crystal; space group; method; remark; energy of mixing from AlBNP and GaBNP in the P3m1 structure [meV/atom]
Al2GaB3N3P3; P31m; DFT-r2SCAN; doubtful: it includes the strain energy of another functional's geometry; -1.065